We ran DFT-r2SCAN on NbLa3O7 (No. 62) and found that its electronic part of the relative permittivity (ε_el) is 4.58, its ionic permittivity is 27.3, its n is 2.14, its optical birefringence is 0.037, its reflectance R (hν < E_g) is 0.132 and its electronic polarisability is 21.6 Å³ per formula unit.
We ran DFT-r2SCAN on Tl2CrO4 (C2/m) and found that its electronic part of the relative permittivity (ε_el) is 4.58, its ionic permittivity is 14.5, its n is 2.14, its optical birefringence is 0.126, its reflectance R (hν < E_g) is 0.132 and its electronic polarisability is 16.2 Å³ per formula unit.
When NbOF3 (niobium oxytrifluoride) (No. 63) is calculated with r2SCAN and r2SCAN+rVV10, the electronic part of the relative permittivity (ε_el) is 3.42, the ionic permittivity is 57.9, the n is 1.85, the optical birefringence is 0.356, the reflectance R (hν < E_g) is 0.089 and the electronic polarisability is 6.82 Å³ per formula unit.
We ran r2SCAN and HSE06 on AuPd2F8 (No. 12) and found that its electronic part of the relative permittivity (ε_el) is 4.52, its ionic permittivity is 2.21, its n is 2.13, its optical birefringence is 0.242, its reflectance R (hν < E_g) is 0.130 and its electronic polarisability is 20.3 Å³ per formula unit.
We ran DFT-HSE06 on CuTb2Ge4O12 (No. 2) and found that its electronic part of the relative permittivity (ε_el) is 3.23, its n is 1.80, its optical birefringence is 0.071, its reflectance R (hν < E_g) is 0.081 and its electronic polarisability is 25.7 Å³ per formula unit.
We ran DFT-r2SCAN on V5CdRb4O15Cl (No. 75) and found that its electronic part of the relative permittivity (ε_el) is 3.30, its ionic permittivity is 7.41, its n is 1.82, its optical birefringence is 0.218, its reflectance R (hν < E_g) is 0.084 and its electronic polarisability is 48.2 Å³ per formula unit.
When V4CaO10 (No. 25) is calculated with DFT-HSE06, the electronic part of the relative permittivity (ε_el) is 4.03, the n is 2.01, the optical birefringence is 0.267, the reflectance R (hν < E_g) is 0.112 and the electronic polarisability is 23.3 Å³ per formula unit.
We ran DFT-r2SCAN on Ag2GeS3 (Cmc21) and found that its electronic part of the relative permittivity (ε_el) is 7.19, its ionic permittivity is 3.14, its n is 2.68, its optical birefringence is 0.144, its reflectance R (hν < E_g) is 0.209 and its electronic polarisability is 21.6 Å³ per formula unit.